* PbCdSSe [P3m1]: HSE06 calculated band-gap energy 2.03 eV
* NiCu2Sn2 [P-6m2], on the lattice of PdCu2Sn2: r2SCAN+rVV10 calculated band-gap energy 0.00 eV
* ZnZr₃O [Pm-3m]: PBEsol+U calculated band-gap energy 0.00 eV
* LiBiOSe [P4/nmm], -1.5% biaxial strain in the (001) plane: HSE06 calculated band-gap energy 2.08 eV